DFT results

According to transition-state theory on rev-vdW-DF2//r²SCAN+rVV10, the etch step *RuCl + *Cl → RuCl2(g) (the Ru is an adatom, and takes Cl from the terrace) on Ru(0001) with 4.0 Cl per nm² on its terrace (1.01 nm² cell) (remark: not checked against measurements; a higher saddle may lie on the way; the products lie above the transition state) has a log10(k/s⁻¹) for barrier crossing at 25 °C of 4.3, a log10(k/s⁻¹) for barrier crossing at 250 °C of 7.8 and a log10(k/s⁻¹) for barrier crossing at 600 °C of 9.6. At the rev-vdW-DF2 level, Ti(N(CH3)2)2Cl2 adsorbed on Al-terminated γ-TiAl(110) shows a ΔZPVE on adsorption of 0.09 eV, a total net Bader charge summed over the adsorbate atoms of -1.71 e, an adsorption-induced work function change at a coverage of one adsorbate per 1.37 nm² of -0.29 eV and a highest harmonic vibrational frequency of the adsorbate of 3027 cm^-1. At the r²SCAN+rVV10 level, a surface Si atom (bonded to Br and 3 Si; 2.1 Å below the surface's top heavy atom; one of 8 alike) of Si(100)-(2×1), with one Br on each dimer atom shows a silicon–bromine bond length of 2.22 angstrom, a shortest Si-Si bond distance of 2.35 angstrom and a largest bond length d(Si–Si) of 2.42 angstrom. According to PBEsol on rescaled r²SCAN geometries, an interstitial oxygen atom in aluminium (Al) (Fm-3m) (under 1 bar of O2, if no compound forms) (remark: the same calculation in r2SCAN missed its lab check on heats of solution; beyond the dilute limit, so only a formal value) has a log10 of the oxygen solubility (atoms per host atom) at 100 °C of 42.1, a log10 of the oxygen solubility (atoms per host atom) at 400 °C of 21.4 and a log10 of the oxygen solubility (atoms per host atom) at 800 °C of 11.8. According to r²SCAN-D4//ωB97X-D3(BJ), the gas-phase dissociative ionization e⁻ + CoCp(CO)(NH3) → CoCp(CO) + NH3⁺ + 2 e⁻ (remark: not checked against measurements; a ground state's spin is unsure) has an E$_{th}$ (thermochemical, 0 K) of 10.47 eV. At the a collision-limit estimate on r²SCAN-D4//PBE0-D3(BJ) with Lindemann falloff level, the gas-phase reaction Ru(CH3)Cp(CO)2 → RuCp(CO)2 + CH3 (remark: not checked against measurements) shows a log₁₀ k$_{ub}$ (s⁻¹), upper bound at T = 300 °C and p(N$_{2}$) = 100 Pa of -1.0. At the r²SCAN level, wurtzite AlN with 25% Zn and 25% Ge on the cation sublattice (stress-free, one quasi-random Al24Zn12Ge12N48 cell, single domain) (remark: not checked against measurements) shows a piezoelectric modulus e$_{33}$ of 0.90 C/m², a piezoelectric modulus e$_{31}$ of -0.43 C/m², a piezoelectric modulus e$_{15}$ of -0.29 C/m² and an effective thin-film piezoelectric coefficient e$_{31}$,f of -0.66 C/m². At the LC-ωPBE-D3(BJ)/SMD//B3LYP-D4 with no outer waters level, the aqueous conversion of [InF3(OH)(H2O)2]⁻ (octahedral, singlet) to [InF3(OH)]⁻ (tetrahedral, singlet) (balanced by liquid water) (remark: not checked against measurements) shows a standard Gibbs energy change (ΔG°, 25 °C) of -3.3 kJ/mol. At the rev-vdW-DF2 level, an ordered monolayer of the thiol C8H18S (R-SH → RS* + H*, R = octyl, H* on a surface anion) on clean monoclinic WO$_{3}$(001) (remark: this kind of calculation missed its lab check; at one density or more, protons moved, so the layer isn't quite the equation's product) shows a surface density that minimises the energy per molecule, of the two values 1.84 and 3.69 of 3.69 molecules/nm². According to ωB97M(2)//PBE0-D3(BJ), the gas-phase reaction WO2(OtBu)2 → WO2(OtBu) + OtBu (remark: not checked against measurements) has a bond dissociation energy at 298 K (as an enthalpy) of 466.0 kJ/mol. At the r²SCAN+rVV10//rev-vdW-DF2 level, CCHCHCHCO adsorbed on the Rh (211) facet (remark: the same calculation in rev-vdW-DF2 missed its lab check; the slab's lower magnetic state isn't used) shows a formation energy (gas-phase references: CH$_{4}$, H$_{2}$O, H$_{2}$) of 4.85 eV. At the RPBE//rev-vdW-DF2 level, Mo/N-terminated β-Mo$_{2}$N(001) with adsorbed CH$_{3}$ (remark: the same calculation in rev-vdW-DF2 missed its lab check) shows an adsorption energy E$_{ads}$ (negative = bound) of -1.65 eV and an E$_{form}$ using CH$_{4}$ gas and H$_{2}$ gas as references of 0.73 eV.